Calculated properties

orthorhombic CaZnSiO$_{4}$ (No. 62) by DFT (r2SCAN) → volume 12 Å³/atom
Ag6(TeO6)(O2) (R-3) by DFT (r2SCAN) → density 7.20 g/cm³, energy above competing phases 42 meV/atom, cohesive energy 3.19 eV/atom
hexagonal Nb$_{3}$P$_{2}$N$_{2}$ (No. 187) by DFT (r2SCAN) → bulk modulus 229 GPa
tetragonal Lu$_{4}$O$_{2}$NH$_{5}$ (No. 111) by DFT (r2SCAN) → volume 11 Å³/atom